Calculated properties

We ran ωB97M-V/SMD//B3LYP-D4 with no outer waters and a literature proton hydration energy on the reaction [MoOF(OH)₂(H₂O)₂](aq) ⇌ [MoOF(OH)₃]⁻(aq) + H₂O + H⁺(aq) (remark: this method missed its lab check; the method's mean absolute error on like measurements is 4.1 log units) and found that its negative base-10 logarithm of the acid dissociation constant at 25 °C is -0.6 and its ΔG°_rxn(25 °C) is -3.3 kJ/mol.
We ran ωB97M-V/C-PCM//B3LYP-D4 with no outer waters and a literature proton hydration energy on [Co(OH)(H₂O)₅]²⁺(aq) ⇌ [Co(OH)₂(H₂O)₄]⁺(aq) + H⁺(aq) (remark: the same calculation in ωB97M-V/SMD missed its lab check) and found that its negative base-10 logarithm of the acid dissociation constant at 25 °C is -5.5.
When the aqueous equilibrium [Cr(OH)2(H2O)4]⁺ ⇌ [Cr(OH)3(H2O)3] + H⁺ is calculated with r2SCAN-D4/SMD//B3LYP-D4 with 12 explicit outer waters (remark: the same calculation in ωB97M-V/SMD missed its lab check; the method's mean absolute error on like measurements is 2.6 log units), the negative base-10 logarithm of the acid dissociation constant at 25 °C is 4.0.
We ran ωB97M-V/SMD//B3LYP-D4 with 12 explicit outer waters on the aqueous equilibrium [Zn(CH2N5)(H2O)5]⁺ ⇌ [Zn(CH2N5)(OH)(H2O)2] + 2 H2O + H⁺ (ligand, in any protonation state: 5-aminotetrazolate) (remark: this method missed its lab check; the method's mean absolute error on like measurements is 1.6 log units) and found that its negative base-10 logarithm of the acid dissociation constant at 25 °C is 8.6 and its ΔG°_rxn(25 °C) is 49.3 kJ/mol.
We ran ωB97M-V/SMD//B3LYP-D4 with no outer waters and a literature proton hydration energy on C₄H₇NO₄(aq) ⇌ H⁺(aq) + C₄H₆NO₄⁻(aq) (ligand, in any protonation state: iminodiacetate) (remark: this method missed its lab check; the method's mean absolute error on like measurements is 3.0 log units) and found that its negative base-10 logarithm of the acid dissociation constant at 25 °C is 1.9 and its ΔG°_rxn(25 °C) is 10.8 kJ/mol.
We ran PBE0-D3(BJ)/SMD//B3LYP-D4 with no outer waters and a literature proton hydration energy on the acid ionization of [Ga(NH₂OH)(H₂O)₅]³⁺ in water to H⁺ and the conjugate base [Ga(NH₂OH)(OH)(H₂O)₄]²⁺ (ligand, in any protonation state: hydroxylamine) (remark: the same calculation in ωB97M-V/SMD missed its lab check; the method's mean absolute error on like measurements is 4.1 log units) and found that its negative base-10 logarithm of the acid dissociation constant at 25 °C is -2.2.
When the ionization equilibrium [WO(OH)₂(H₂O)₃]⁺ ⇌ H⁺ + [WO(OH)₃(H₂O)₂] in aqueous media is calculated with ωB97M-V/C-PCM//B3LYP-D4 with no outer waters and a literature proton hydration energy (remark: the same calculation in ωB97M-V/SMD missed its lab check), the negative base-10 logarithm of the acid dissociation constant at 25 °C is -5.4.
We ran ωB97M-V/SMD//B3LYP-D4 with 12 explicit outer waters on the formation of the [Si(C₆H₄O₂)(OH)₃]⁻ anion by H⁺ release from aqueous [Si(C₆H₅O₂)(OH)₃] (ligand, in any protonation state: catecholate) (remark: this method missed its lab check; the method's mean absolute error on like measurements is 1.6 log units) and found that its negative base-10 logarithm of the acid dissociation constant at 25 °C is 4.3 and its ΔG°_rxn(25 °C) is 24.3 kJ/mol.
When H⁺ release from aqueous [Al(C₂H₆O₇P₂)(H₂O)₅]⁺ with elimination of H₂O to form dissolved [Al(C₂H₅O₇P₂)(H₂O)₄] (ligand, in any protonation state: 1-hydroxyethane-1,1-diphosphonate) is calculated with r2SCAN-D4/SMD//B3LYP-D4 with no outer waters and a literature proton hydration energy (remark: the same calculation in ωB97M-V/SMD missed its lab check; the method's mean absolute error on like measurements is 4.0 log units), the negative base-10 logarithm of the acid dissociation constant at 25 °C is -1.2.
When the aqueous equilibrium [Cr(C2H3N3)(H2O)5]³⁺ ⇌ [Cr(C2H3N3)(OH)(H2O)4]²⁺ + H⁺ (ligand, in any protonation state: 1,2,4-triazole) is calculated with LC-ωPBE-D3(BJ)/SMD//B3LYP-D4 with no outer waters and a literature proton hydration energy (remark: the same calculation in ωB97M-V/SMD missed its lab check; the method's mean absolute error on like measurements is 4.1 log units), the negative base-10 logarithm of the acid dissociation constant at 25 °C is -1.9.
We ran ωB97M-V/SMD//B3LYP-D4 with 12 explicit outer waters plus a DLPNO-CCSD(T) correction found without them on the formation of the [Sb(H₂SiO₄)(OH)₂(H₂O)]⁻ anion by H⁺ release from aqueous [Sb(H₃SiO₄)(OH)₂(H₂O)] (ligand, in any protonation state: silicate) (remark: the same calculation in ωB97M-V/SMD missed its lab check; the method's mean absolute error on like measurements is 1.9 log units) and found that its negative base-10 logarithm of the acid dissociation constant at 25 °C is 8.2.
When the aqueous equilibrium [Al(C2H7O7P2)(H2O)4]²⁺ + H2O ⇌ [Al(C2H6O7P2)(H2O)5]⁺ + H⁺ (ligand, in any protonation state: 1-hydroxyethane-1,1-diphosphonate) is calculated with ωB97M-V/SMD//B3LYP-D4 with 12 explicit outer waters (remark: this method missed its lab check; the method's mean absolute error on like measurements is 1.6 log units), the negative base-10 logarithm of the acid dissociation constant at 25 °C is -0.2 and the ΔG°_rxn(25 °C) is -1.2 kJ/mol.
We ran ωB97M-V/SMD//B3LYP-D4 with no outer waters and a literature proton hydration energy on [SbCl₂(OH)₂]⁻ + H₂O = [SbCl₂(OH)₃]²⁻ + H⁺ (aqueous) (remark: this method missed its lab check; the method's mean absolute error on like measurements is 4.1 log units) and found that its negative base-10 logarithm of the acid dissociation constant at 25 °C is 9.9 and its ΔG°_rxn(25 °C) is 56.5 kJ/mol.
We ran ωB97M-V/SMD//B3LYP-D4 with 12 explicit outer waters on the acid ionization of [Cr(NH₃)₂(H₂O)₄]³⁺ in water to H⁺ and the conjugate base [Cr(NH₃)₂(OH)(H₂O)₃]²⁺ (remark: this method missed its lab check; the method's mean absolute error on like measurements is 1.6 log units) and found that its negative base-10 logarithm of the acid dissociation constant at 25 °C is 3.9 and its ΔG°_rxn(25 °C) is 22.1 kJ/mol.
We ran r2SCAN-D4/SMD//B3LYP-D4 with 12 explicit outer waters on the acid ionization C₉H₈NO⁺(aq) ⇌ H⁺(aq) + C₉H₇NO(aq) (ligand, in any protonation state: 8-hydroxyquinolinate) (remark: the method's mean absolute error on like measurements is 2.0 log units) and found that its negative base-10 logarithm of the acid dissociation constant at 25 °C is 5.4.
We ran ωB97M-V/C-PCM//B3LYP-D4 with no outer waters and a literature proton hydration energy on [Ga(OH)(H₂O)₅]²⁺(aq) ⇌ [Ga(OH)₂(H₂O)₄]⁺(aq) + H⁺(aq) (remark: the same calculation in ωB97M-V/SMD missed its lab check) and found that its negative base-10 logarithm of the acid dissociation constant at 25 °C is -6.1.